According to r2SCAN, a (010)-oriented surface of ordered Hf₀.₅Zr₀.₅N in C2/m (7.9 Å film) has a density of states within about 0.2 eV of the Fermi level of 0.529 states/eV per atom.

At the PBE level, Cd substituting for Ga (site 2 of 4) in InGa4AlSb6 in P3m1 (1 in 12) shows a lattice constant a of 4.453 Å, a lattice constant c of 21.82 Å, a mean distance from the doped site to its 4 nearest neighbours of 2.801 Å and a change in volume per atom of 0.708 %.

According to r2SCAN, MgAuF3 in Pm-3m has a volume of 12.1 Å³ per atom.

At the LDA level, Al2TeSe in P-6m2 shows a mean electron effective mass of 0.43 electron masses.

According to LAK, the point defect Pb_In (site 1 of 5) in ordered InP₀.₈As₀.₂ in R3m (20% Pb) has a calculated widest gap near the Fermi level of 0.248 eV and a calculated gap between filled and empty levels of 0.000 eV.

According to HSE03, a (001)-oriented surface of rock salt CaS (8.5 Å film) has a calculated band gap of 3.33 eV. Experimentally, bulk CaS (NaCl type, Fm-3m) has a band gap of 4.43 eV (single crystal, 2 K, indirect, X conduction band to Γ valence band).

At the PBE+D3(BJ) level, the neutral point defect V_Se (site 1 of 2) in Ga₄SSeTe₂ in P3m1 (48-atom cell) shows a mean outward shift of the defect site's first shell of neighbours of -0.397 Å and a largest shift of a host atom of 0.397 Å.

At the revPBE level, a (100)-oriented surface of tetragonal Heusler FeRh₂Sb (8.1 Å film) shows a density of states within about 0.2 eV of the Fermi level of 0.781 states/eV per atom, a spin polarisation near the Fermi level of -34.59 % and a largest spin moment on one atom of 3.057 μB.

According to PBE+D3(BJ), Mo₄S₃Se₂Te₃ in P3m1 (remark: doubtful) has an elastic constant C44 of 24.41 GPa and a Poisson's ratio (Hill average) of 0.237.

At the optB86b-vdW level, a (0001)-oriented surface of Fe₄Mn₃ in R3̄m (5.6 Å film) (remark: doubtful) shows a work function of 4.24 eV.

At the SevenNet-0 (machine-learned potential) level, a (100)-oriented surface of ordered Zr₀.₆Ti₀.₄N in C2/m (14.2 Å film) shows a surface energy of 1.61 J/m².

At the LDA level, the neutral point defect Oᵢ in orthorhombic BaO₃Ti (under +2.4% of biaxial strain in the (001) plane, 30-atom cell) shows a largest shift of a host atom of 0.625 Å.

According to PBEsol, a (010)-oriented surface of ordered Hf₀.₅Zr₀.₅O₂ in Pmmn (5.4 Å film) has an electron affinity of 2.19 eV.

At the SCAN level, Ag₂AlGaTe₄ in I4̄ (remark: doubtful: it includes the strain energy of another functional's geometry) shows a formation energy of -0.34 eV per atom.

According to PBEsol, Co₁₂FeIr in R3̄ has a formation energy of 0.03 eV per atom.

At the PBE level, the (110) surface of zinc-blende AlP in F-43m (5.8 Å film) (remark: doubtful: it includes the strain energy of another functional's geometry) shows a surface energy of 0.95 J/m².